Calculated properties

Calculations on intermetallic MgW (space group Cmmm) (-1.5% biaxial strain in the (001) plane) with PET-OMAD-S (machine-learned potential) (remark: without LO-TO splitting) yield a highest optical phonon frequency at Γ of 292 cm-1.
With HSE06, we obtain for tetragonal tungsten(VI) oxide (space group P4/nmm) a calculated energy band gap of 1.68 eV. Measurements on WO3 (P21/c) find a band gap of 2.7 eV (indirect).
With PBEsol, we obtain for the yttrium gallium aluminum nitride YGaAl2N4 (space group P-42m) (on the lattice of ScGaAl2N4) a G_VRH of 50.03 GPa, a VRH-averaged elastic modulus E of 139.2 GPa, a C11 of 257.4 GPa, a C12 of 186.1 GPa and a C13 of 192.5 GPa.
Calculations on β-silicon nitride (-1% uniaxial strain along [1-100]) with PBEsol+D3(BJ) yield an electron effective mass of 0.49 m0. Measurements on Si3N4 (amorphous) find an electron mass of 0.5 m_e (film, approximate value).